crystal  system  method  remark  net Bader charge per unit area of the lower ZrSi2 [e/nm²]  ruthenium net Bader charge per unit area [e/nm²]  net charge per unit area of the upper ZrSi2 from Bader analysis [e/nm²]
C49 ZrSi2(001) / 4 atomic planes of hcp Ru(0001) / C49 ZrSi2(001) junction  bottom-to-top order, 4:17:4 commensurate interface supercell (surface cells per layer), max. strain 2.5%, layer-to-layer twist of close-packed rows 10°, then 10°  r2SCAN  an idealized interface  4.1  -8.1  4.1